DFT results

r2SCAN on HSE06 geometries predicts that Ge on Zr's site next to Y on Zr's site in monoclinic ZrO2 (P21/c) (charge 0, spin 1/2, about C1 symmetry, nucleus: O with 3 Zr at 2.06 to 2.15 Å, 2.76 Å from the atom with the most spin) (remark: a lower, rearranged state exists) has a nuclear quadrupole coupling constant of ¹⁷O of -0.44 MHz and a local spin population from Voronoi analysis of 0.021 electrons.
RPBE//rev-vdW-DF2 predicts that the dissociation of adsorbed SiH4 into adsorbed SiH3 and H on PF3-precovered Ni/Si-terminated NiSi(111) (2.6 PF3/nm²) (1.16 nm² cell) (remark: the reactant is unbound in this method, so this means little) has an ETS − EIS, with the adsorbed reactant as initial state of 0.31 eV.